Calculated properties

Formula	Space group	System	Theory	Remark	Conduction band minimum below the vacuum level [eV]	lab value
ZnHgTe2(11-20) surface	R3m, rhombohedral	11.3 Å thick film	r2SCAN+rVV10	-	4.0	-
TiSnS4(110) surface	Imma, orthorhombic	10.2 Å thick film	PBEsol	-	5.5	-
MnWO4(001) surface	P2/c, monoclinic	5.0 Å thick film	PBE	-	3.9	-
Hf2TiSnS8	Pm	sheet, 2 layers	PBE	doubtful	6.1	-
cubic CdTe(110) surface	-	7.0 Å thick film	revPBE+D3(BJ)	-	3.7	CdTe (zinc blende, F-43m): electron affinity = 4.28 eV (300 K)
PbF2(001) surface	P212121, orthorhombic	12.1 Å thick film	PW91	-	2.2	-
HfZrSe4	-	2D sheet	PBEsol	-	5.2	-
BAs	P63/mmc, hexagonal	2D sheet, thickness of 3 layers	HSE03	-	4.9	-